- Cu2 S4 Sn1 Zn1 [Pmn2$_1$, no. 31], Pb-for-Sn substitution, 1 out of 4: DFT-HSE06 (remark: doubtful: it includes the strain energy of another functional's geometry) substitution energy 1.16 eV
- Ga4SnSb2Te [I-42m], Se substituting for Te, 1 in 4: DFT-r2SCAN lattice constant a 6.145 Å, lattice constant c 12.29 Å, mean distance from the doped site to its 4 nearest neighbours 2.622 Å, change in volume per atom -1.277 %